First-principles data

Ba2ZrTiO6 (P4/mmm)
functional: HSE06
theoretical smallest direct gap: 3.377 eV

NaLuO2 (I41/amd), +2.25% biaxial strain in the (001) plane
functional: PBE
volume: 13.2 Å³/atom